First-principles data

ordered W0.5Mo0.5O3 (R3m, No. 160), -1% uniaxial deformation along [0001]; PET-MAD-S 1.6 (machine-learned potential) (remark: without LO-TO splitting); maximum zone-center phonon frequency (no LO-TO splitting) 1035 cm⁻¹
Ti4P5 (I4/m, No. 87); r²SCAN (remark: without LO-TO splitting); maximum zone-center phonon frequency (no LO-TO splitting) 365 cm⁻¹
Ag5Sn (C2), -3% biaxial strain in the (100) plane; PET-MAD-S 1.6 (machine-learned potential) (remark: without LO-TO splitting); maximum zone-center phonon frequency (no LO-TO splitting) 173 cm⁻¹
MoNb4Ta (Cmmm, No. 65), -1% uniaxial deformation along [100]; GGA-PBEsol (remark: without LO-TO splitting); maximum zone-center phonon frequency (no LO-TO splitting) 239 cm⁻¹
LiTlS2 (P-4m2); GGA-PBEsol (remark: without LO-TO splitting); maximum zone-center phonon frequency (no LO-TO splitting) 393 cm⁻¹
Si4GePt3 (R3, No. 146); GGA-PBEsol (remark: without LO-TO splitting); maximum zone-center phonon frequency (no LO-TO splitting) 339 cm⁻¹
AlPtRuNb (I-4m2, No. 119); r²SCAN (remark: without LO-TO splitting); maximum zone-center phonon frequency (no LO-TO splitting) 320 cm⁻¹
Al4Ga3InLa2 (Amm2, No. 38), +1.6% uniaxial deformation along [001]; SevenNet-l3i5 (machine-learned potential) (remark: without LO-TO splitting); maximum zone-center phonon frequency (no LO-TO splitting) 267 cm⁻¹
CH2N4 (P1, No. 1), 4 GPa; r2SCAN+D3(BJ) (remark: without LO-TO splitting); maximum zone-center phonon frequency (no LO-TO splitting) 3341 cm⁻¹
Zn2Ga2O5 (R3m), on the lattice of Cd2Ga2O5; MACE-MPA-0+D3(BJ) (machine-learned potential) (remark: without LO-TO splitting); maximum zone-center phonon frequency (no LO-TO splitting) 533 cm⁻¹
Sn2Rh (I4/mcm, No. 140), +1% (001) biaxial strain; HSE (remark: without LO-TO splitting); maximum zone-center phonon frequency (no LO-TO splitting) 237 cm⁻¹
SnCdPb2Se4 (R3m, No. 160), -0.8% uniaxial deformation along [0001]; r²SCAN (remark: without LO-TO splitting); maximum zone-center phonon frequency (no LO-TO splitting) 159 cm⁻¹
PtIn2 (Fm-3m), +2.4% biaxial strain in the (111) plane; LDA (remark: without LO-TO splitting); maximum zone-center phonon frequency (no LO-TO splitting) 150 cm⁻¹
Sn4HgPbS2Te4 (Cm); r²SCAN (remark: without LO-TO splitting); maximum zone-center phonon frequency (no LO-TO splitting) 249 cm⁻¹
Al2GaN3 (Imm2, No. 44), +0.75% uniaxial deformation along [001]; GGA-PBEsol (remark: without LO-TO splitting); maximum zone-center phonon frequency (no LO-TO splitting) 716 cm⁻¹
WCu2 (I4/mmm), on the lattice of TaCu2; PET-OMat-S (machine-learned potential) (remark: without LO-TO splitting); maximum zone-center phonon frequency (no LO-TO splitting) 203 cm⁻¹